{"formula": "decomposition of chemisorbed or physisorbed NH3 to surface-bound NH2 and H on Al/Ru-terminated RuAl(110)", "xc": "RPBE//rev-vdW-DF2", "forward activation barrier from the adsorbed reactant [eV]": 1.31, "apparent activation energy relative to the gas-phase reactant [eV]": 0.69}